Calculated properties

Compound; Symmetry; System; Functional; Calculated maximum gap around the Fermi energy [eV]; Calculated electronic gap between occupied and empty levels [eV]; Largest single-site spin moment (m_max) [μB]
hexagonal lithium phosphide; P63/mmc; Ge-for-P substitution (Ge_P), biaxial ε_∥ = +2% on (0001), 5.56% Ge; HSE06+D3(BJ); 0.492; 0.406; 0.227